Computed values

1. HfTiIr4Zn2 (space group P4/mmm, no. 123), P4/mmm chemical order, 100% hetero-pairs: OFR2 density of states within about 0.4 eV of the Fermi energy 0.239 states/eV per atom
2. CoAgAu5 (space group R3m, no. 160), ISPIN = 1: DFT-r2SCAN density of states within about 0.4 eV of the Fermi energy 0.744 states/eV per atom, energy relative to the ferromagnetically initialized state 834.9 meV per Co atom
3. Ti2Si2MoC5 (space group P3m1, no. 156), P3m1 chemical order, 25% hetero-pairs: revTPSS density of states within about 0.4 eV of the Fermi energy 0.313 states/eV per atom
4. Zr2TiCo3Cu6 (space group Fmmm, no. 69): GAM density of states within about 0.4 eV of the Fermi energy 0.386 states/eV per atom